crystal  symmetry  functional  average nearest-neighbor distance at the 8-coordinate Ca site [Å]
CaGa$_{2}$As$_{2}$  P2$_{1}$/c, #14  GGA-PBEsol  3.135